Simulation summary

We ran r²SCAN+rVV10 on HgSe (space group Pm-3n) and found that its R(450 nm) is 25 %, its R(550 nm) is 21 %, its R(633 nm) is 27 % and its R(650 nm) is 27 %.
When Sr2Au3Sn4Ge (space group P-4m2) is calculated with r2SCAN meta-GGA, the R(450 nm) is 53 %, the R(550 nm) is 54 %, the R(633 nm) is 55 % and the R(650 nm) is 55 %.
We ran r²SCAN+rVV10 on Sr3Pt4Sb4 (space group Immm, orthorhombic) and found that its R(450 nm) is 40 %, its R(550 nm) is 47 %, its R(633 nm) is 53 % and its R(650 nm) is 54 %.
When HgCd5O6 (space group C2/m) is calculated with r2SCAN meta-GGA, the R(450 nm) is 23 %, the R(550 nm) is 23 %, the R(633 nm) is 23 % and the R(650 nm) is 23 %.
When Sr2Rh12Si7 (space group P-6, hexagonal) is calculated with r2SCAN meta-GGA, the R(450 nm) is 52 %, the R(550 nm) is 54 %, the R(633 nm) is 56 % and the R(650 nm) is 57 %.
When CaCu2Ga2 (space group P4/nmm, tetragonal) is calculated with r2SCAN meta-GGA, the R(450 nm) is 68 %, the R(550 nm) is 76 %, the R(633 nm) is 75 % and the R(650 nm) is 74 %.
When CuAuTe2 (space group I-42d, tetragonal) is calculated with r²SCAN+rVV10, the R(450 nm) is 5 %, the R(550 nm) is 68 %, the R(633 nm) is 82 % and the R(650 nm) is 82 %.
We ran r2SCAN meta-GGA on Sr2Pt3Au4 (space group Fmmm, orthorhombic) and found that its R(450 nm) is 54 %, its R(550 nm) is 56 %, its R(633 nm) is 57 % and its R(650 nm) is 57 %.
When Ti3ZnC2 (space group P6_3/mmc, hexagonal) is calculated with r2SCAN meta-GGA, the R(450 nm) is 50 %, the R(550 nm) is 41 %, the R(633 nm) is 38 % and the R(650 nm) is 37 %.
When Sr3Ag2Al4 (space group C2/m, monoclinic) is calculated with r2SCAN meta-GGA, the R(450 nm) is 52 %, the R(550 nm) is 51 %, the R(633 nm) is 57 % and the R(650 nm) is 58 %.
When Sc2RhGe2 (space group C2/m, monoclinic) is calculated with r2SCAN meta-GGA, the R(450 nm) is 45 %, the R(550 nm) is 48 %, the R(633 nm) is 48 % and the R(650 nm) is 48 %.
When SrScHfPt2 (space group I-4m2) is calculated with r2SCAN meta-GGA, the R(450 nm) is 37 %, the R(550 nm) is 46 %, the R(633 nm) is 42 % and the R(650 nm) is 42 %.